PBEsol ΔSCF on HSE06 geometries run on nitrided SiO2 on the polar faces of 4H-SiC, Si atom (bonded to 3 O at 1.60 to 1.62 Å and 1 N at 1.86 Å; 2.4 Å from the defect's centre; 2.6 Å into the amorphous SiO2 from the interface at the Si face (0001) of 4H-SiC) at interstitial H (charge +1; 1.4 Å into the amorphous SiO2 from the interface at the Si face (0001) of 4H-SiC) in a stack (remark: atoms' shifts narrowly missed their lab check; one small model of the interface; the frozen core made Si's shifts 12% too large in test molecules) finished: Si 2p core-level shift relative to the same atom in the defect-free structure = 1.05 eV, contribution of initial-state effects to the silicon 2p XPS shift compared with the same atom without the defect = 1.05 eV, screening part of the defect-induced Si 2p core-level shift (same atom, with vs. without the defect) = 0.00 eV
HSE06 ΔSCF run on compressively strained SiO2/Si(001) (1.5% biaxial), Si atom (bonded to 1 O at 1.62 Å and 3 Si at 2.30 to 2.31 Å; bonded to the added O; 7.4 Å into the Si from the interface) at interstitial O (charge 0; 8.1 Å into the Si from the interface) in a stack (remark: atoms' shifts narrowly missed their lab check; one small model of the interface; the frozen core made Si's shifts 12% too large in test molecules) finished: Si 2p core-level shift relative to the mean binding energy inside defect-free Si = 0.48 eV
HSE06 ΔSCF run on La-doped HfO2/SiO2 on Si(001), Si atom (bonded to 2 O at 1.63 to 1.65 Å and 2 Si at 2.36 to 2.38 Å; bonded to the added O; 0.4 Å into the Si from the Si/SiO2 interface at the channel's lower face) at a Si dangling bond (backed by two Si and one O) with added OH (charge 0; 0.7 Å into the amorphous SiO2 from the Si/SiO2 interface at the channel's lower face) in a stack (remark: atoms' shifts narrowly missed their lab check; one small model of the interface; the frozen core made Si's shifts 12% too large in test molecules) finished: Si 2p core-level shift relative to the same atom in the defect-free structure = 0.46 eV